Computed values

1. zinc-blende CdTe (space group F-43m), uniaxial strain ∥ [001]: +3.6%, transverse dimensions constant: B3LYP+D3(BJ) (remark: doubtful: it includes the strain energy of another functional's geometry) E(ε) − E(0) 4.961 meV/atom
2. MoSe2, freestanding sheet, under an in-plane biaxial strain of +1.5%: PET-MAD-S 1.6 (machine-learned potential) E(ε) − E(0) 5.049 meV/atom, mean in-plane 2D stress (positive = tensile) 1.625 N/m
3. rutile (TiO2), ε_biax = +3% in the (110) plane, all other strains zero: PET-MAD-S 1.6 (machine-learned potential) E(ε) − E(0) 33.09 meV/atom, avg. in-plane stress (+ = tension) 16.02 GPa
4. PbSi7C8 (space group P3m1), uniaxial strain ∥ [0001]: +1.5%, transverse dimensions constant: LDA E(ε) − E(0) 3.766 meV/atom, tension-positive uniaxial stress 7.408 GPa
5. ZnS (space group P3m1), [1-100] axis strained uniaxially by +2.4%: r2SCAN E(ε) − E(0) 3.420 meV/atom, tension-positive uniaxial stress 2.432 GPa
6. pyrochlore Cd2Ta2O7, under biaxial strain of +3% in the (110) plane: PBEsol E(ε) − E(0) 20.78 meV/atom, avg. in-plane stress (+ = tension) 8.684 GPa
7. MgCd2Se3 (space group P2_1), [010] axis strained uniaxially by +0.5%: PET-OMAD-S (machine-learned potential) E(ε) − E(0) 0.076 meV/atom, tension-positive uniaxial stress 0.182 GPa
8. ScAlIn2N4 (space group P2/m), ε_biax = +2% in the (001) plane, all other strains zero: HSE06 (remark: doubtful: it includes the strain energy of another functional's geometry) E(ε) − E(0) 31.96 meV/atom
9. Hg2Zn3S4Se (space group Imm2), sheared by +4.5% between the [100] and [010] axes: PET-OMAD-S (machine-learned potential) E(ε) − E(0) 2.081 meV/atom, τ_shear 0.657 GPa
10. CdHgSSe (space group R3m), under biaxial strain of -3% in the (0001) plane: vdW-DF-cx E(ε) − E(0) 12.33 meV/atom, avg. in-plane stress (+ = tension) -2.394 GPa
11. ScGaZnO4 (space group R3m), -4.5% uniaxial strain along [11-20], other dimensions held: PET-OMat-S (machine-learned potential) E(ε) − E(0) 20.14 meV/atom, tension-positive uniaxial stress -12.72 GPa
12. Pb5SeTe4 (space group R-3m), [11-20] axis strained uniaxially by -1.5%: LDA E(ε) − E(0) 1.301 meV/atom, tension-positive uniaxial stress -0.889 GPa
13. HfSSe, freestanding sheet, uniaxial strain ε_xx = +1.6%, x ∥ shortest lattice vector: LDA E(ε) − E(0) 1.903 meV/atom, uniaxial stress as force per unit width (positive for tension) 1.200 N/m
14. Ru7B3 (space group P6_3mc), ε_biax = +2% in the (10-10) plane, all other strains zero: PET-MAD-S 1.6 (machine-learned potential) E(ε) − E(0) 15.32 meV/atom, avg. in-plane stress (+ = tension) 10.43 GPa
15. Ba2SrTi3O9 (space group Cmmm), ε_biax = +2% in the (001) plane, all other strains zero: rigid-ion Morse (force field) E(ε) − E(0) 10.64 meV/atom, avg. in-plane stress (+ = tension) 6.420 GPa
16. EuNi2Ge2 (space group I4/mmm), [110] axis strained uniaxially by -1.5%: SevenNet-l3i5 (machine-learned potential) E(ε) − E(0) 0.888 meV/atom, tension-positive uniaxial stress -1.120 GPa